First-principles data

PBE0-D3(BJ)//ωB97X-D3(BJ) run on reactant complex of the gas-phase oxidative addition Rh(Me-amd)(CO)2 + CH3OH → RhH(Me-amd)(CH3O)(CO)2 (Me-amd = N,N'-dimethylacetamidinate), singlet; Me-amd: N,N'-dimethylacetamidinate (remark: not checked against measurements) finished: enthalpy relative to the separated reactants at 298 K = -24.1 kJ/mol
r²SCAN on HSE06 geometries run on 3C-carborundum (space group F-43m, no. 216), vacancy on the carbon sublattice neighboring aluminum substituting for silicon (VC–AlSi), 3C polytype, charge 0, spin 1/2, about Cs symmetry, nucleus: Si with 3 C at 1.87 to 1.90 Å, with the most spin (remark: the isotropic part lacks core polarization) finished: isotropic hyperfine interaction with the ²⁹Si nucleus = -363 MHz, anisotropic ²⁹Si hyperfine constant b (A∥ = a + 2b) = -43.7 MHz